First-principles data

- orthorhombic Hg₃SeTe₂ (C222): GGA-PBEsol density of states within about 0.2 eV of the Fermi level 0.037 states/eV per atom
- trigonal GaB₂N₂As (P3m1), at 5 GPa: GGA-PBE density of states within about 0.2 eV of the Fermi level 0.042 states/eV per atom
- orthorhombic MoWGe₂Si₂ (Cmmm), +2.25% shear strain between [100] and [010]: LDA density of states within about 0.2 eV of the Fermi level 0.182 states/eV per atom
- tetragonal Al₆Cu₂Ru (I4/mmm), at 1.5 GPa: LDA density of states within about 0.2 eV of the Fermi level 0.414 states/eV per atom
- TaCrMo2N4 (P-6m2), -1.5% uniaxial strain along [11-20]: LDA density of states within about 0.2 eV of the Fermi level 0.452 states/eV per atom
- hexagonal Cr₂SbTe (P6̄m2): LDA density of states within about 0.2 eV of the Fermi level 0.693 states/eV per atom, mean Fermi velocity 3.612 10⁵ m/s, spin polarisation near the Fermi level 25.68 %, largest spin moment on one atom 2.703 μB
- NbCo3 (Pm-3m), on the lattice of NbZn3: GGA-PBEsol density of states within about 0.2 eV of the Fermi level 1.035 states/eV per atom, mean Fermi velocity 2.059 10⁵ m/s, spin polarisation near the Fermi level -89.13 %, shear modulus (Hill average) 52.14 GPa, Young's modulus (Hill average) 125.7 GPa, elastic constant C11 112.2 GPa
- CuTaS3 (Amm2): GGA-PBE density of states within about 0.2 eV of the Fermi level 0.399 states/eV per atom
- trigonal WMoCO (P3m1): r²SCAN density of states within about 0.2 eV of the Fermi level 0.362 states/eV per atom, mean Fermi velocity 3.008 10⁵ m/s
- Cd3Y2In3 (P-6m2): LDA density of states within about 0.2 eV of the Fermi level 0.553 states/eV per atom
- tetragonal Cu₂YLaSb₄ (P4mm), -2.4% uniaxial strain along [100]: LDA density of states within about 0.2 eV of the Fermi level 0.279 states/eV per atom, energy relative to the unstrained cell 3.780 meV/atom, uniaxial stress, positive in tension -2.398 GPa
- Pd4SiGe (P-6m2): GGA-PBEsol density of states within about 0.2 eV of the Fermi level 0.481 states/eV per atom
- B1 titanium monoxide: LDA density of states within about 0.2 eV of the Fermi level 0.599 states/eV per atom, mean Fermi velocity 5.860 10⁵ m/s
- monoclinic Zr₃Hf₃C₂N₂ (Pm): PW91 density of states within about 0.2 eV of the Fermi level 0.598 states/eV per atom
- rhombohedral ZnEuSe₂ (R3̄m): GGA-PBE (remark: doubtful) density of states within about 0.2 eV of the Fermi level 0.529 states/eV per atom, spin polarisation near the Fermi level 86.99 %
- tetragonal Ni₅PdFeRe (P4/mmm): GGA-PBE density of states within about 0.2 eV of the Fermi level 1.340 states/eV per atom, spin polarisation near the Fermi level -28.61 %, largest spin moment on one atom 3.202 μB
- cubic Ga (gallium) (I4̄3d): r²SCAN density of states within about 0.2 eV of the Fermi level 0.380 states/eV per atom, energy relative to the Cmce structure 115.1 meV/atom
- tetragonal MoVN₂ (P4/mmm), at 6 GPa: revTPSS density of states within about 0.2 eV of the Fermi level 0.733 states/eV per atom, spin polarisation near the Fermi level 13.94 %
- hexagonal MoW₂N₃ (P6̄m2), -1% biaxial strain in the (0001) plane: GGA-PBEsol density of states within about 0.2 eV of the Fermi level 0.512 states/eV per atom, energy relative to the unstrained cell 4.579 meV/atom, mean in-plane stress, positive in tension -7.556 GPa
- tetragonal TlCo₂Se₂ (I4/mmm): GGA-PBEsol density of states within about 0.2 eV of the Fermi level 0.760 states/eV per atom, spin polarisation near the Fermi level 18.57 %, largest spin moment on one atom 0.728 μB, Drude plasma energy (mean over directions) 3.614 eV, Drude plasma energy (in the basal plane) 4.105 eV, Drude plasma energy (along c) 2.340 eV; vs measured: ordered moment 0.46 μB (for Co, incommensurate helical structure, moments in ab-plane, neutron diffraction)
- Nb4AsP3 (C2): LDA (remark: doubtful) density of states within about 0.2 eV of the Fermi level 0.112 states/eV per atom
- La2MnHfO6 (P4/mmm), at 1.5 GPa: PBE+U density of states within about 0.2 eV of the Fermi level 0.299 states/eV per atom, spin polarisation near the Fermi level 21.49 %, largest spin moment on one atom 4.251 μB
- Cu3Au-type CdPt₃, on the lattice of Pt3Zn: GGA-PBE density of states within about 0.2 eV of the Fermi level 0.929 states/eV per atom
- monoclinic PtTaS₄ (P2/m): r²SCAN density of states within about 0.2 eV of the Fermi level 0.581 states/eV per atom